Computed values

[DFT (PBEsol)] Nb2AsP (#7), -0.75% strain applied along the [001] axis: lattice constant a = 4.787 Å, b-axis length = 4.789 Å, unit-cell edge length c = 6.156 Å, density ρ = 7.431 g/cm³, mean nearest-neighbour (NN) spacing = 2.539 Å, minimum first-shell distance around P = 2.527 Å
[DFT (LDA)] TiGeSi2O8 (#71), +1% biaxial strain parallel to (100): harmonic mean of the directional hole effective masses = 1.551 m0